Simulation summary

HSE run on SrLa₂SnO₆ (R3, no. 146), (0001) biaxial strain, ε∥ = +2%, ε⊥ = 0 finished: me* = 0.49 m0
r²SCAN run on karrooite (MgTi2O5) (Cmcm), +1.6% biaxial strain in the (010) plane, other dimensions held (remark: doubtful) finished: me* = 1.87 m0